1. gaseous HfF2(NH3), name: amminedifluorohafnium: ωB97M-V//ωB97X-D3(BJ) (remark: the spin-orbit correction may lower a closed shell slightly too much) hafnium 6s content of the orbital vacated by vertical electron removal 57 %, hafnium 5d content of the orbital vacated by vertical electron removal 32 %, fraction of the vertically ionized orbital outside the occupied free-atom shells 6 %, hole-orbital RMS radius (vertical ionisation) 1.9 angstrom
2. gaseous Hf(O)H, name: hydridooxohafnium: ωB97M-V//ωB97X-D3(BJ) hafnium 6s content of the orbital vacated by vertical electron removal 53 %, hafnium 5d content of the orbital vacated by vertical electron removal 29 %, hydrogen 1s content of the orbital vacated by vertical electron removal 5 %, fraction of the vertically ionized orbital outside the occupied free-atom shells 11 %, hole-orbital RMS radius (vertical ionisation) 1.8 angstrom